Measurements on CdSe (F-43m) find a band gap of 1.7 eV (zincblende, 300 K). BLYP gives sphalerite-type CdSe a calculated lowest direct bandgap of 0.330 eV.

LDA gives AlSiP in #160 a calculated bandgap of 1.0 eV.

HSE06 predicts that the strontium palladium hydride SrPdH6 in #166 has a calculated lowest direct bandgap of 3.551 eV.

LDA (VWN) predicts that the vanadium germanide V5Ge in #65 has a calculated bandgap of 0.0 eV.

In experiments on La2S3 (phase not stated), the density is 4.91 g/cm³ (hexagonal). HSE06 predicts that the lanthanum sulfide La2S3 in #167 has a D_calc of 4.202 g/cm^3, an avg. NN distance rNN of 2.860 Å, a lattice parameter along the a axis of 7.333 Å, a lattice parameter c of 19.04 Å and a S-site bond length averaged over the 4 nearest neighbours of 2.896 Å.

PBEsol gives 4H-Ge (uniaxial strain ε = -2.4% along [11-20]) a minimum optical phonon frequency ω_min at the Γ point (imaginary modes negative) of 45.67 cm^-1.

LDA gives ordered BaZn2AlSi0.5Ge0.5 in #38 (uniaxial strain ε = -0.75% along [001]) a V/N of 20 Å3/atom.

SCAN+rVV10 gives Hf2TiRu3Fe3Si3 in #44 (remark: doubtful: it includes the strain energy of another functional's geometry) an E_form of -0.7 eV atom⁻¹.

TASK predicts that CuAgB2S4 in I-4 has a mh* (harmonic average over directions) of 0.952 m_0.

WC gives Hf2MoIn in P4/mmm (at 2 GPa) a V/N of 19 Å3/atom.

r2SCAN gives Fe3Sn2Pb in Amm2 an average DOS within approximately ±0.4 eV of the Fermi level of 0.527 states/eV per atom, a spin polarization near the Fermi level of -16.92 %, a maximum phonon frequency at Γ (simulation cell) of 251.8 cm^-1, a largest single-site spin moment (m_max) of 2.702 Bohr magnetons and a mixing energy relative to FeSn and FePb in the P6/mmm structure of 15.96 meV atom⁻¹.

GFN1-xTB (tight binding) predicts that wurtzite BeSe in #186 (-1.5% (11-20) biaxial strain) has a total energy per atom referenced to zero strain of 5.250 meV atom⁻¹ and an average in-plane normal stress (+ tensile, − compressive) of -3.361 GPa.